Simulation summary

MoTe2 (molybdenum ditelluride) in P6_3/mmc, wavelength: 1550 by HSE06 => 1550 nm refractive index calculated with the HSE06 hybrid functional 4.07, birefringence Δn (λ = 1550 nm, HSE06 bands) 0.514